PtCaSi3 in I4mm
functional: r²SCAN
incompressibility: 112 GPa

RhOs3 in P-6m2
functional: r²SCAN
incompressibility: 384 GPa

MoW3V6 in P21/m
functional: r²SCAN
incompressibility: 221 GPa

Ga2Cu2Te3Se in C2
functional: r²SCAN
incompressibility: 58 GPa

V5Li3O10 in P1
functional: r²SCAN+U
incompressibility: 98 GPa

Na4O6 in R3c
functional: r²SCAN
incompressibility: 48 GPa

GaNi7As2 in I4/mmm
functional: GGA-PBEsol
incompressibility: 187 GPa

PbSiF6 in R-3
functional: r²SCAN
incompressibility: 22 GPa

Cu6BiO8Br in Fm-3m
functional: r²SCAN+U
incompressibility: 151 GPa

Fe6Ga5 in C2/m
functional: r²SCAN
incompressibility: 136 GPa

SiTeS in P21/c
functional: r²SCAN
incompressibility: 9 GPa

NaCu3Ru4O12 in Im-3
functional: r²SCAN
incompressibility: 237 GPa

TlKSiSe3 in C2/m
functional: r²SCAN
incompressibility: 16 GPa

GdLiCl4 in I41/a
functional: r²SCAN+rVV10
incompressibility: 44 GPa

Ca2Mg(CO3)3 in P31c
functional: r²SCAN
incompressibility: 93 GPa

Cu3Ni2La3 in P-62m
functional: r²SCAN
incompressibility: 57 GPa

ZrCa4N4 in P-1
functional: r²SCAN+rVV10
incompressibility: 95 GPa

SrAlSiH in P3m1
functional: r²SCAN
incompressibility: 56 GPa

Ni8HfMg3 in R3m
functional: r²SCAN
incompressibility: 153 GPa

C13H9N5Cl2 in P-1
functional: r²SCAN+D4
incompressibility: 10 GPa

VNbMg30O32 in P4/mmm
functional: r²SCAN+U
incompressibility: 168 GPa

WMnYKO6 in P21
functional: r²SCAN
incompressibility: 110 GPa

ZrNF in P21/c
functional: r²SCAN
incompressibility: 162 GPa

AlNaSe2 in I4/mcm
functional: r²SCAN
incompressibility: 32 GPa